compound; case; functional; remark; Cu-Cu bond length (min) [Å]; longest Cu–Cu bond length [Å]; substrate–adsorbate bond distance d(Cu–La) [Å]
clean Cu(111) surface; "surface Cu atom (bonded to 9 Cu, and to La of the adsorbate; level with the adsorbate-free surface's top heavy atom) beside intact adsorbed LaCp3, surface coverage 1.14 nm⁻²"; r2SCAN+rVV10; at best metastable, as a reacted form is lower; 2.47; 2.52; 3.24